First-principles data

## dangling bond on twofold Hf-coordinated O with H added near the interface between amorphous HfO2 and a WSe2 monolayer, 1.2 Å into the a-HfO2 from interface 2
r²SCAN+rVV10 results
remark: one site in one model; shallow levels aren't counted; a lower structure may be missing
thermodynamically stable charge state over the entire 1L-WSe2 band gap: 0.00 e